{"compound": "Ca2ZrO4", "space_group": "Pbam", "system": "Y on Ca's site", "method": "the study of a defect (r2SCAN, against HSE06's band edges, with one trapped carrier's self-interaction removed)", "defect formation energy (DFE) with E_F at the center of the band gap, under defect-favoring growth conditions [eV]": -1.57}
{"compound": "FeCo3Al2", "space_group": "P-3m1", "method": "r²SCAN", "net magnetic moment μ [μ_B/atom]": 0.9}